{"formula": "indium gallium oxide (amorphous, 3 In per 1 Ga)", "case": "In atom (bonded to 5 O and 1 H; to 5 O without the defect; 2.31 Å from the defect) at an O vacancy with one H 2.6 Å away (charge -1; as H on metal; the missing O was bonded to 3 In; the metals nearest to the vacant site are In at 1.6 Å, In at 2.2 Å, In at 2.5 Å, In at 2.8 Å and Ga at 3.0 Å)", "xc": "r2SCAN", "remark": "such values missed their lab check, which had only other elements; a learned potential made the glass; it may ionize in a larger cell; metals trap two of the electrons, and in HSE06 such forms are almost never as stable as charge +1", "¹¹⁵In quadrupolar coupling constant C_Q [MHz]": 297, "electric field gradient asymmetry parameter": 0.75}
{"formula": "α-cristobalite SiO2(101) with 4.9 single silanols per nm²", "case": "reaction O-Si(OEt)3* + O → O-Si(OEt)2(OCHMe)* + OH (hydrogen abstraction by a radical; following O-H* + Si(OEt)4 → O-Si(OEt)3* + EtOH; the grafted Si is bonded to one O of the surface), 1.63 nm² cell", "xc": "RPBE//r2SCAN+rVV10", "remark": "not checked against measurements", "reaction energy after byproduct desorption, relative to the separated reactants [eV]": -0.41, "net energy change for adsorption plus surface reaction, starting from separated reactants and excluding product desorption [eV]": -0.56, "desorption energy E_des of the gaseous product [eV]": 0.15}
{"formula": "amorphous mixed oxide of indium, gallium and zinc in the atomic proportions 2:1:3", "case": "O atom (bonded to 2 In and 2 Zn; 2.78 Å from the defect) at an O vacancy holding one H (charge +1; as H on metal; the missing O was bonded to 2 In and 2 Zn; nearest metals Zn at 1.8 Å, In at 2.0 Å, In at 2.5 Å, Zn at 2.7 Å and In at 3.5 Å)", "xc": "LAK on r2SCAN geometries", "remark": "such values missed their lab check; a learned potential made the glass", "¹⁷O quadrupolar coupling constant C_Q [MHz]": -2.16}
{"formula": "(2×2)-O_fcc/Ir(111) at θ_O = 0.25", "case": "I atom (bonded to Ti, and to 3 Ir of the surface; one of 2 alike) of intact adsorbed TiI4, coverage 0.98 per nm²", "xc": "RPBE ΔSCF on r2SCAN+rVV10 geometries", "remark": "not checked against measurements; at best metastable, as a reacted form is lower; a bond of the surface opens", "core-level I 3d5/2 binding-energy shift (relative to I bonded to Ti in gaseous titanium tetraiodide, after adding the adsorbate-free surface's work function) [eV]": -0.81}